Formula & Symmetry & System & Functional & Volume per atom [Å^3/atom] \\
\hline
ordered Hf0.5Zr0.5O2 & I41/a, tetragonal & - & MACE-MPA-0 (machine-learned potential) & 11.5 \\
ZrMoO5 & Pm, monoclinic & (010) biaxial strain, ε = +0.5% & revPBE & 14.4 \\